First-principles data

Li3Mn2USe6 (C2/m, monoclinic); r2SCAN shifted to the HSE06 gap; refractive index at long wavelengths: 2.86; electronic permittivity: 8.20; refractive index at 589 nm: 2.39; birefringence at long wavelengths: 0.258; birefringence at 589 nm: 0.120; onset of direct absorption at 1 per μm: 1.32 eV
indium monotelluride (R3m, rhombohedral); r2SCAN+rVV10 shifted to the HSE06 gap; refractive index at long wavelengths: 2.99; electronic permittivity: 8.97; refractive index at 589 nm: 3.48; birefringence at long wavelengths: 0.129; birefringence at 589 nm: 0.079; onset of direct absorption at 1 per μm: 1.27 eV
LaNb(PO4)2(SO4) (Cc, monoclinic); r2SCAN shifted to the HSE06 gap; refractive index at long wavelengths: 1.71; electronic permittivity: 2.91; refractive index at 589 nm: 1.74; birefringence at long wavelengths: 0.032; birefringence at 589 nm: 0.040; Abbe number: 26
cerium zirconate (Fd-3m, cubic); r2SCAN+U shifted to the HSE06 gap; refractive index at long wavelengths: 2.02; electronic permittivity: 4.08; refractive index at 589 nm: 2.06; Abbe number: 35; onset of direct absorption at 1 per μm: 3.37 eV; calculated onset above band gap: 0.06 eV
BaHoAuTe3 (Cmcm, orthorhombic); r2SCAN+rVV10 shifted to the HSE06 gap; refractive index at long wavelengths: 2.98; electronic permittivity: 8.90; refractive index at 589 nm: 3.46; birefringence at long wavelengths: 0.099; birefringence at 589 nm: 0.125; onset of direct absorption at 1 per μm: 1.85 eV
NiSeO2 (P1); r2SCAN+U shifted to the HSE06 gap; refractive index at long wavelengths: 2.22; electronic permittivity: 4.92; refractive index at 589 nm: 2.36; birefringence at long wavelengths: 0.304; birefringence at 589 nm: 0.351; Abbe number: 8.9
NaMnSb (P4/nmm, tetragonal); r2SCAN shifted to the HSE06 gap; refractive index at long wavelengths: 3.01; electronic permittivity: 9.08; refractive index at 589 nm: 3.74; birefringence at long wavelengths: 0.221; birefringence at 589 nm: 0.197; onset of direct absorption at 1 per μm: 1.72 eV
C2H8NBr (P2_1/m, monoclinic); r2SCAN+rVV10 shifted to the HSE06 gap; refractive index at long wavelengths: 1.65; electronic permittivity: 2.73; refractive index at 589 nm: 1.67; birefringence at long wavelengths: 0.053; birefringence at 589 nm: 0.057; Abbe number: 47
Bi6WO12 (R-3, rhombohedral); r2SCAN shifted to the HSE06 gap; refractive index at long wavelengths: 2.40; electronic permittivity: 5.78; refractive index at 589 nm: 2.52; birefringence at long wavelengths: 0.025; birefringence at 589 nm: 0.043; Abbe number: 15
CsLu2CuS4 (Cmcm, orthorhombic); r2SCAN shifted to the HSE06 gap; refractive index at long wavelengths: 2.39; electronic permittivity: 5.71; refractive index at 589 nm: 2.54; birefringence at long wavelengths: 0.108; birefringence at 589 nm: 0.141; onset of direct absorption at 1 per μm: 2.47 eV
Ba2Ca(BO3)2 (R-3m, rhombohedral); r2SCAN shifted to the HSE06 gap; refractive index at long wavelengths: 1.77; electronic permittivity: 3.15; refractive index at 589 nm: 1.79; birefringence at long wavelengths: 0.085; birefringence at 589 nm: 0.089; Abbe number: 54
C5H9N2O8Tm (C222_1, orthorhombic); r2SCAN+rVV10 shifted to the HSE06 gap; refractive index at long wavelengths: 1.60; electronic permittivity: 2.54; refractive index at 589 nm: 1.61; birefringence at long wavelengths: 0.059; birefringence at 589 nm: 0.060; Abbe number: 51
PdAsS (Pbcn, orthorhombic); r2SCAN+rVV10 shifted to the HSE06 gap; refractive index at long wavelengths: 3.46; electronic permittivity: 12.0; refractive index at 589 nm: 4.36; birefringence at long wavelengths: 0.690; birefringence at 589 nm: 1.085; onset of direct absorption at 1 per μm: 1.74 eV
Ca3Ni2V3O12 (I-42d); r2SCAN+U shifted to the HSE06 gap; refractive index at long wavelengths: 2.08; electronic permittivity: 4.34; refractive index at 589 nm: 2.23; birefringence at long wavelengths: 0.018; birefringence at 589 nm: 0.007; onset of direct absorption at 1 per μm: 2.04 eV
C12H12I2N2Zn (C2/c, monoclinic); r2SCAN+rVV10 shifted to the HSE06 gap; refractive index at long wavelengths: 1.87; electronic permittivity: 3.50; refractive index at 589 nm: 1.94; birefringence at long wavelengths: 0.265; birefringence at 589 nm: 0.329; Abbe number: 16
C12H14ClN3 (P-1, triclinic); r2SCAN+rVV10 shifted to the HSE06 gap; refractive index at long wavelengths: 2.01; electronic permittivity: 4.03; refractive index at 589 nm: 2.39; birefringence at long wavelengths: 1.001; birefringence at 589 nm: 1.795; onset of direct absorption at 1 per μm: 2.48 eV